Calculated properties

r²SCAN ΔSCF run on low-density amorphous structure of InGaZnO4 at 5.24 grams per cubic centimetre, O atom (neighbours Ga at 1.92 Å (which has 3 O), Zn at 1.93 Å (3 O), Zn at 1.94 Å (4 O), Zn at 2.08 Å (4 O); 2.83 Å from the defect) at an O vacancy (charge 0; the missing O was bonded to 2 Ga and 1 Zn; nearest metals Ga at 1.5 Å, Ga at 1.6 Å, Zn at 1.9 Å, Zn at 3.1 Å and Ga at 3.7 Å) (remark: not checked against measurements; a learned potential made the glass) finished: core-level O 1s binding-energy shift (relative to its element's mean in the defect-free film) = 0.91 eV
r²SCAN ΔSCF run on a-InGaZnO (In:Ga:Zn = 1:1:2), O atom (neighbours Ga at 1.85 Å (which has 5 O), In at 2.10 Å (5 O), In at 2.15 Å (6 O), Zn at 2.38 Å (5 O)), defect-free, quenched sample 5 (remark: not checked against measurements; a learned potential made the glass) finished: core-level O 1s binding-energy shift (relative to its element's mean in the defect-free film) = -0.15 eV
PBEsol ΔSCF on r²SCAN+rVV10 geometries run on α-cristobalite SiO2(101) surface with 4.9 single silanol groups per nm², O atom (in C6H20GeHfN3O3; bonded to H and Ge; donating an H bond to N; one of 2 alike) of the adsorbed product of the step Ge-O-H* + Hf(NMe2)4 → Ge-O-Hf(NMe2)3* + HNMe2 (earlier: GeCl4 binds at O-H and loses Cl as HCl, then H2O replaces the grafted group's Cl with OH, releasing HCl (three times)), coverage 0.61 per nm² (remark: not checked against measurements; the product may have lower forms) finished: core-level O 1s binding-energy shift (relative to O bonded to 2 H in gaseous H2O) = -2.74 eV
PBEsol ΔSCF on HSE06 geometries run on amorphous SiO2 with a monoclinic HfO2(001) overlayer, O atom (bonded to 3 Hf at 2.02 to 2.18 Å; 2.5 Å from the defect's centre; 3.2 Å into the monoclinic HfO2 from the interface) at an O vacancy (charge 0; 1.8 Å into the monoclinic HfO2 from the interface) in a stack (remark: atoms' shifts narrowly missed their lab check; one small model of the interface) finished: core-level O 1s binding-energy shift (relative to the mean line inside the monoclinic HfO2 without the defect) = -0.09 eV, initial-state part of the O 1s shift (relative to the mean line inside the monoclinic HfO2 without the defect) = -0.06 eV, final-state (screening) part of the O 1s shift (relative to the mean line inside the monoclinic HfO2 without the defect) = -0.03 eV
HSE06 ΔSCF on r²SCAN geometries run on a-InGaZnO (In:Ga:Zn = 1:3:6), O atom (neighbours Ga at 1.82 Å (which has 4 O), Zn at 1.87 Å (4 O), Zn at 1.90 Å (4 O); 2.68 Å from the defect) at interstitial H (charge -1; as H on metal; nearest metals Zn at 1.6 Å, Zn at 1.6 Å, In at 2.7 Å, Zn at 3.1 Å and Zn at 3.2 Å) (remark: not checked against measurements; a learned potential made the glass; usually not the lowest form at this charge; includes a lasting rearrangement of the glass; without the cell's charged background, about 0.2 eV higher per unit of positive charge) finished: core-level O 1s binding-energy shift (relative to its element's mean in the defect-free film) = -0.63 eV
HSE06 ΔSCF on r²SCAN geometries run on amorphous In-Ga-Zn oxide (In:Ga:Zn = 3:1:2), O atom (neighbours Zn at 2.02 Å (which has 4 O), Zn at 2.02 Å (4 O), In at 2.08 Å (5 O), In at 2.10 Å (5 O); 2.67 Å from the defect) at an O vacancy (charge +2; the missing O was bonded to 4 In; nearest metals In at 2.0 Å, In at 2.3 Å, In at 2.4 Å, In at 2.4 Å and Ga at 3.3 Å) (remark: not checked against measurements; a learned potential made the glass; includes a lasting rearrangement of the glass; without the cell's charged background, about 0.2 eV higher per unit of positive charge) finished: core-level O 1s binding-energy shift (relative to its element's mean in the defect-free film) = 0.89 eV
PBEsol ΔSCF on HSE06 geometries run on Al-doped HfO2/SiO2 on Si(001), mean line of the regular O atoms inside the amorphous HfO2 in a stack (remark: one small model of the interface; includes this model's interface dipole) finished: core-level O 1s binding-energy shift (relative to the mean line inside the amorphous SiO2 on the channel's upper face) = -0.97 eV
r²SCAN ΔSCF run on amorphous Ga2O3, O atom (neighbours Ga at 1.83 Å (which has 4 O), Ga at 1.86 Å (4 O), Ga at 1.96 Å (6 O); 3.93 Å from the defect) at an O vacancy holding one H (charge -1; as H on metal; the missing O was bonded to 4 Ga; nearest metals Ga at 1.2 Å, Ga at 1.5 Å, Ga at 3.2 Å, Ga at 3.4 Å and Ga at 3.4 Å) (remark: not checked against measurements; a learned potential made the glass; metals trap two of the electrons, and in HSE06 such forms are almost never as stable as charge +1; without the cell's charged background, about 0.2 eV higher per unit of positive charge) finished: core-level O 1s binding-energy shift (relative to its element's mean in the defect-free film) = -0.55 eV
PBEsol ΔSCF on r²SCAN+rVV10 geometries run on OH- and H-passivated Si(100)-2×1 (one of each per dimer, OH lining one side of the row and H the other), O atom (in ClMoO2; bonded to Mo; one of 2 alike) of the adsorbed product of the step O-H* + MoO2Cl2 → O-MoO2Cl* + HCl, coverage 0.85 per nm² (remark: not checked against measurements; the product may have lower forms; less sure, as electrons probably drifted into a level that the hole pulls down) finished: core-level O 1s binding-energy shift (relative to O bonded to Mo in gaseous MoO2Cl2) = -3.08 eV
PBEsol ΔSCF on HSE06 geometries run on amorphous HfO2 on amorphous In2O3, O atom (bonded to 1 H at 0.98 Å and 2 In at 2.05 to 2.15 Å; bonded to the added H; 2.9 Å into the amorphous In2O3 from the interface) at an O vacancy with added 2 H (charge +4; 0.3 Å into the amorphous In2O3 from the interface) in a stack (remark: atoms' shifts narrowly missed their lab check; one small model of the interface; includes a wider rearrangement of the stack; atoms move off their sites; the passivant doesn't stay bonded at the defect) finished: core-level O 1s binding-energy shift (relative to the mean line inside the amorphous In2O3 without the defect) = 1.77 eV, initial-state part of the O 1s shift (relative to the mean line inside the amorphous In2O3 without the defect) = 0.89 eV, final-state (screening) part of the O 1s shift (relative to the mean line inside the amorphous In2O3 without the defect) = 0.88 eV
PBEsol ΔSCF on r²SCAN+rVV10 geometries run on CoSi2(111) (bare, Si-Co-Si termination), O atom (bonded to C, and to Si of the surface) of intact adsorbed acetone, coverage 0.91 per nm² (remark: not checked against measurements; a bond of the surface opens) finished: core-level O 1s binding-energy shift (relative to O bonded to C in gaseous acetone, after adding the adsorbate-free surface's work function) = -1.87 eV
r²SCAN ΔSCF on HSE06 geometries run on nitrided SiO2 layer on (001)-oriented Si, O atom (bonded to 2 Si at 1.61 to 1.64 Å with an angle of 149°; 2.0 Å from the defect's centre; 0.3 Å into the amorphous SiO2 from the interface) at a regular Si-Si bond with added 2 H (charge 0; 1.3 Å into the Si from the interface) in a stack (remark: atoms' shifts narrowly missed their lab check; one small model of the interface) finished: core-level O 1s binding-energy shift (relative to the same atom without the defect) = 0.18 eV
r²SCAN ΔSCF on HSE06+D3(BJ) geometries run on monolayer MoS2 capped with amorphous Al2O3, O atom (bonded to 3 Al at 1.82 to 1.88 Å; 6.5 Å into the amorphous Al2O3 from the interface) in a stack (remark: atoms' shifts narrowly missed their lab check; one small model of the interface) finished: core-level O 1s binding-energy shift (relative to the mean line inside the amorphous Al2O3) = -0.59 eV
r²SCAN ΔSCF on HSE06 geometries run on amorphous Al2O3 on amorphous SiO2, O atom (bonded to 1 H at 0.97 Å and 2 Al at 1.86 Å; bonded to the added H; 3.1 Å into the amorphous Al2O3 from the interface) at interstitial H (charge +1; 4.0 Å into the amorphous Al2O3 from the interface) in a stack (remark: atoms' shifts narrowly missed their lab check; one small model of the interface) finished: core-level O 1s binding-energy shift (relative to the mean line inside the amorphous Al2O3 without the defect) = 3.00 eV
r²SCAN ΔSCF on r²SCAN+rVV10 geometries run on (111) surface of iridium with 25% of its fcc hollows occupied by oxygen in a 2×2 superstructure, O atom (bonded to 3 Ir of the surface) of adsorbed atomic O, coverage 0.98 per nm² (remark: not checked against measurements) finished: core-level O 1s binding-energy shift (relative to O bonded to 2 H in gaseous H2O, after adding the adsorbate-free surface's work function) = -4.11 eV, initial-state part of the O 1s shift (relative to O bonded to 2 H in gaseous H2O, after adding the adsorbate-free surface's work function) = 2.58 eV, final-state (screening) part of the O 1s shift (relative to O bonded to 2 H in gaseous H2O, after adding the adsorbate-free surface's work function) = -6.69 eV
r²SCAN ΔSCF run on In-Ga-O in the amorphous phase (In:Ga at. ratio 3:1), O atom (neighbours Ga at 1.82 Å (which has 4 O), In at 2.08 Å (5 O), In at 2.13 Å (5 O)), defect-free, quenched sample 3 (remark: not checked against measurements; a learned potential made the glass) finished: core-level O 1s binding-energy shift (relative to its element's mean in the defect-free film) = 0.22 eV